Computed values

SrNiGa3 (space group #107), (100) slab, 6.4 Å thick film by HSE06 hybrid DFT → theoretical band gap 0.00 eV
KSrBr3 (space group #63), (110) slab, 12.6 Å thick film by r2SCAN+rVV10 → theoretical band gap 4.50 eV
Pt3Cu4 (space group #160) by HISS → theoretical band gap 0.00 eV
Y4CN (space group #74), (110) slab, 5.0 Å thick film by HSE06 hybrid DFT → theoretical band gap 0.00 eV